| formula | method | remark | complex binding energy (neutral defects, positive if bound) [eV] |
|---|---|---|---|
| N_Se–V_Se complex with the vacancy across the layer in free-standing monolayer 2H-MoSe₂ | r²SCAN+rVV10 | not checked against measurements | 1.08 |